Computed values

Hg_Cd (site 1 of 2) in ordered Cd₀.₇₅Zn₀.₂₅Te (I-42m) (1 out of 12) was studied in HSE06, where its theoretical largest Eg near the Fermi energy equals 1.499 eV and its theoretical occupied-unoccupied gap equals 1.499 eV.

CaGaOY₂ (P4/mmm) was studied in r2SCAN, where its bulk modulus equals 80 GPa.

Al_Ge in GeMo₄Si₂V (C2/c) (1 out of 4) was studied in LDA (remark: doubtful: it includes the strain energy of another functional's geometry), where its substitutional energy equals -0.47 eV.

The (100) face of GeSiSrZn₂ (I4mm) (6.5 Å thin film) was studied in r2SCAN, where its E_vac − EF equals 3.83 eV.